Calculated properties

alpha-lithium aluminium oxide (#166), -1% biaxial strain in the (0001) plane; DFT (PBE); lowest optical-branch frequency at the BZ center (negative for an imaginary mode): 245.0 cm-1
copper iron tin sulphide (#42), +1.12% shear strain between [010] and [100]; r2SCAN meta-GGA; magnetic moment: 0.00 μ_B/atom
bronze-phase titanium(IV) oxide, -2% uniaxial strain along [010]; r2SCAN meta-GGA; longest Ti–X distance (X = first-shell neighbor): 2.166 Å; average lateral strain: 0.634 %
Ba2TiTaO6 (#123), +2.4% uniaxial strain along [001]; revPBE; mean density of states in a window of roughly ±0.2 eV centred on E_F: 0.268 states/eV per atom; energy relative to the unstrained structure: 4.828 meV/atom; σ (uniaxial, tension positive): 4.266 GPa
AlInPAs (#160), +0.8% biaxial strain in the (11-20) plane; DFT-LDA; directionally averaged hole effective mass (harmonic mean): 0.177 mₑ; ⟨σ_∥⟩ (tension positive): 1.151 GPa
PbSi5C6 (#8); DFT (PBE); directionally averaged hole effective mass (harmonic mean): 0.519 mₑ
VAlO3 (#148); DFT (PBE) (remark: doubtful: the average over energy may be far from the value at the Fermi level itself, and can even change the other way); mean density of states in a window of roughly ±0.2 eV centred on E_F: 0.515 states/eV per atom
Nb5N6 (P63/mcm), +1.5% biaxial strain in the (11-20) plane; DFT-LDA; mean density of states in a window of roughly ±0.4 eV centred on E_F: 0.290 states/eV per atom; energy relative to the unstrained structure: 8.623 meV/atom; ⟨σ_∥⟩ (tension positive): 8.655 GPa